Simulation summary

PBE0-D3(BJ)/SMD//B3LYP-D4 with no outer waters run on aqueous conversion of [CrF3(H2O)]⁻ (square planar, quintet) to [CrF3(H2O)2]⁻ (square pyramidal, quintet), balanced with H2O(l) (remark: not checked against measurements) finished: Gibbs energy change under standard-state conditions at 25 °C = 9.2 kJ/mol
DFT (r2SCAN) run on alpha-quartz silica, complex of C substituting for Si and C substituting for O, charge 0, atom: Si with 3 O at 1.62 to 1.64 Å and 1 C at 1.88 Å, 1.3 Å from the defect finished: net Bader charge on Si in the ground state = 3.13 e, change in Si Bader charge relative to the perfect crystal = -0.10 e
hybrid DFT (HSE06) run on Si-for-C substitution in the near-interface region of SiO2 on polar-oriented 4H-SiC, C-terminated (000-1) 4H-SiC/SiO2 interface 2, site 0.4 Å from it on the 4H-SiC side, bonded to 4 Si (remark: one site in one model) finished: spin-only total magnetic moment of the supercell, charge state -1 = 1 μ_B, d(Si–Si), shortest bond of the Si atom, q = -1 = 2.181 Å, IAO charge of the Si atom, charge state -1 = -0.28 e, Hirshfeld spin on the main spin-bearing atom, Si, q = -1 = 0.56 μ_B
rev-vdW-DF2 run on p(2×2) buckled-dimer reconstruction of clean Si(100), band of the rock of CH3 bonded to C (mixed with the C-C stretch of CH3 bonded to C; rock of CH3 bonded to N; the 2nd highest in wavenumber of 4 such; 5 modes per cell) at the reacting site after the step Hf(NEtMe)4 → Hf(NEtMe)3* + NEtMe*, 1.2 nm² per periodic cell (remark: not checked against measurements; the product may have lower forms) finished: integrated IR absorption intensity per cell, polarised along the surface normal = 5.2 km/mol